First-principles data

HfMoO5 in Pm, no. 6 (+3% axial strain in the [100] direction) was studied in DFT (LDA), where its computed minimum direct energy gap equals 1.360 eV.
Within rigid-ion Morse (force field), ordered Mg0.2Zn0.8O in C2/m, no. 12 is found to have an isotropic shear modulus μ (Hill approximation) of 110.9 GPa, a Young's modulus (Voigt–Reuss–Hill average) of 277.4 GPa, a Poisson's ratio (Hill) of 0.251, a vL (polycrystal) of 7.086 km s⁻¹, a transverse wave speed cT in a polycrystalline solid of 4.086 km s⁻¹ and an elastic-constant Debye temperature TD of 645.8 K.
ordered K1.5Na1.5Bi in P-6m2, no. 187 was studied in DFT (r2SCAN), where its computed minimum direct energy gap equals 0.354 eV.
Within MACE-MPA-0 (machine-learned potential), ordered AlP0.25As0.375Sb0.375 in P3m1, no. 156 is found to have an isotropic shear modulus μ (Hill approximation) of 31.12 GPa, a Young's modulus (Voigt–Reuss–Hill average) of 81.52 GPa, an elastic stiffness c11 of 109.7 GPa, an elastic stiffness c12 of 50.83 GPa, an elastic stiffness c13 of 47.17 GPa and an elastic stiffness c33 of 135.4 GPa.
Within DFT-PBE, 3C-SiC is found to have an incompressibility of 213 GPa. As measured, it has a bulk modulus of 210 GPa (cubic, polycrystal, 293 K).
ordered Hf0.5Zr0.5N in C2/m, no. 12 (-2.4% axial strain in the [010] direction) was studied in DFT-PBE, where its electronic DOS in a window of about ±0.2 eV centered on the Fermi energy equals 0.308 states/eV per atom, its strain-induced change in total energy equals 7.661 meV atom⁻¹ and its uniaxial tensile stress (negative in compression) equals -8.802 GPa.
ordered InP0.5As0.5 in R3m, no. 160 was studied in GFN1-xTB (tight binding), where its average volume per atom equals 27.2 Å^3/atom.
hcp Pt was studied in DFT-PBEsol, where its electronic DOS in a window of about ±0.2 eV centered on the Fermi energy equals 1.858 states/eV per atom and its Fermi-surface average of vF equals 3.801 10⁵ m/s.
B2NP in P3m1, no. 156 was studied in DFT-PBEsol, where its min. optical phonon freq. at Γ (imag. as negative) equals 266.4 cm⁻¹.
Nb5Al2C3 in R-3m was studied in DFT-PBEsol, where its ΔEf equals -0.63 eV atom⁻¹.
Ca2ZrTiO6 in P4mm was studied in hybrid DFT (HSE06), where its computed energy gap equals 4.62 eV.
Within rVV10, ordered Hf0.5Ti0.5O2 in R-3m, no. 166 (pressure: 20 GPa) is found to have a computed energy gap of 1.67 eV. In the lab, Hf0.5Ti0.5O2 (orthorhombic, Pbcn) shows an optical gap of 3.42 eV (film, annealed, indirect allowed transition, XPS Hf:Ti 0.38:0.62, optical absorption).
ordered Zn0.5Cd0.5S0.5Se0.5 in R3m, no. 160 was studied in DFT-PBEsol (remark: doubtful), where its relative permittivity εr (electronic contribution, averaged over directions) equals 6.981 and its directionally averaged long-wavelength refractive index equals 2.642.
Within DFT-PBE, K6TaNbSe16 in C2 (+1% biaxial strain in the (001) plane) is found to have a computed minimum direct energy gap of 0.726 eV.
Pb2SnTiO6 in I4/m, no. 87 was studied in MACE-MPA-0 (machine-learned potential), where its average volume per atom equals 13.2 Å^3/atom.
ordered Sn0.5Ge0.5Se0.5Te0.5 in R3m, no. 160 (biaxial ε∥ = -1.5%, (0001) plane) was studied in B3LYP (remark: doubtful: the step to a band edge, which was taken from another method's bands, may not hold here), where its computed energy gap equals 0.75 eV.
Li2Ag in P6/mmm, no. 191 (cell parameters taken from Li2Pt) was studied in DFT-PBEsol, where its min. optical phonon freq. at Γ (imag. as negative) equals -87.47 cm⁻¹.
Within PET-MAD-S 1.6 (machine-learned potential), Sr2Y2CP2 in P-6m2, no. 187 (+1.5% axial strain in the [1-100] direction) is found to have an average volume per atom of 27.3 Å^3/atom.
Within MACE-MPA-0 (machine-learned potential), SnGeSiO6 in P2 is found to have a min. optical phonon freq. at Γ (imag. as negative) of -97.54 cm⁻¹.
W3Mo5N8 in C2/m (-1% uniaxial strain along [001]) was studied in DFT (r2SCAN) (remark: doubtful: the cell may not be fully relaxed), where its electronic DOS in a window of about ±0.4 eV centered on the Fermi energy equals 0.438 states/eV per atom, its strain-induced change in total energy equals 1.813 meV atom⁻¹ and its uniaxial tensile stress (negative in compression) equals -3.893 GPa.
Within PBE0@PBE, skutterudite IrSb3 (-1.6% axial strain in the [111] direction) (remark: doubtful: the smearing may have much effect on the result) is found to have a computed energy gap of 1.14 eV.
Within DFT-PBE, In2Ga3AlSb6 in Pmm2 (remark: doubtful: it includes the strain energy of another functional's geometry) is found to have a ΔEf of -0.14 eV atom⁻¹.
Sr3MgNi14 in R3m, no. 160 was studied in DFT-PBE, where its total magnetic moment per atom equals 0.28 μB per atom.
Within TASK, geikielite (MgTiO3) (pressure: 2.5 GPa) (remark: doubtful) is found to have a CBM effective mass of 4.51 m_0.